{"compound": "AcCd₃P₃", "space_group": "P6₃/mmc", "method": "r²SCAN+rVV10", "electron density of states mass [m_e]": 1.5, "effective density of conduction states at 300 K [per cm³]": 4.5e+19, "distance to the next conduction band [eV]": 0.00, "hole mass [m_e]": 0.51, "hole density of states mass [m_e]": 0.91, "effective density of valence states at 300 K [per cm³]": 2.2e+19}
{"compound": "YZrTaN3", "space_group": "P21/m", "method": "DFT (r2SCAN)", "interband ε2 (3 eV)": 7.3, "interband ε2 (5 eV)": 7.4}
{"compound": "Tl2HfI2Br4", "space_group": "C2/m", "method": "r²SCAN+rVV10", "hole mass (at 15° from a) [m_e]": 1.1, "hole mass (at 15° from the normal to the ab plane) [m_e]": 1.4, "hole mass (along b) [m_e]": 3.7}
{"compound": "Mg2Pd4Pt2P", "space_group": "I4/mmm", "method": "DFT (r2SCAN)", "width of hyperbolic range [eV]": 0.00, "mean interband ε2 from 800 to 2500 nm": 41}
{"compound": "RbPuTe2", "space_group": "P63/mmc", "method": "hybrid DFT (HSE06)", "computed least direct gap [eV]": 1.87}
{"compound": "ZrNb2Al", "space_group": "P4/mmm", "method": "DFT (r2SCAN)", "volume [Å³ per atom]": 19}
{"compound": "C₃₀H₂₈N₂O₄", "space_group": "P-1", "method": "r²SCAN+rVV10", "electron effective mass [electron masses]": 12.00}
{"compound": "Mn2HfTe4", "space_group": "C2/m", "method": "r²SCAN+rVV10", "distance to the next valence band of its spin [eV]": 0.00}
{"compound": "Y₂CuAg₃", "space_group": "P4mm", "method": "DFT (r2SCAN)", "wavelength (dip in reflectance) [nm]": 720, "reflectance (dip in reflectance) [%]": 46}
{"compound": "CsPbErCl₆", "space_group": "P312", "method": "r²SCAN+rVV10 shifted to the HSE06 gap", "remark": "4f levels left out", "onset of direct absorption at 1 per μm [eV]": 5.69, "computed onset above band gap [eV]": 0.14, "onset of direct absorption at 10 per μm [eV]": 5.72, "direct absorption at 589 nm [per μm]": 0.00, "efficiency of an ideal solar cell 0.5 μm thick by direct absorption [%]": 0.0}
{"compound": "K₆IBr₅", "space_group": "C2/m", "method": "r²SCAN+rVV10", "computed least direct gap [eV]": 4.78, "computed band gap with spin-orbit coupling [eV]": 4.55}
{"compound": "CdBeTe₂", "space_group": "Pna2₁", "method": "r²SCAN+rVV10", "mean Bader basin volume (Cd) [Å³]": 23.5, "mean Bader basin volume (Be) [Å³]": 3.1, "mean Bader basin volume (Te) [Å³]": 42.3}